LAK on r2SCAN geometries gives a Zn atom (bonded to 4 O; 3.95 Å from the defect) at interstitial H (charge -1; as H on metal; nearest metals Zn at 1.6 Å, Zn at 1.7 Å, Zn at 2.4 Å, Zn at 2.8 Å and Ga at 3.5 Å) in amorphous Ga-Zn-O with Ga:Zn = 2:1 (remark: such values missed their lab check; a learned potential made the glass; usually not the lowest form at this charge; includes a lasting rearrangement of the glass) a QCC C_Q for Zn-67 of 27.2 MHz.
RPBE gives H at the coincidence interface of Cu(111) with Ta-terminated WC-type TaN(0001) (one solute atom per 0.66 nm², matched at 4:3 surface cells, rotated by 30°, TaN strained by -0.6% and -0.6%) (remark: the same calculation in r2SCAN missed its lab check; an idealized interface, with no sites tried inside the TaN; the conductor would break within itself first) a change in ideal work of separation per segregant atom, Rice-Wang thermodynamic model, segregant on the Cu fracture surface (negative if embrittling) of 0.00 eV.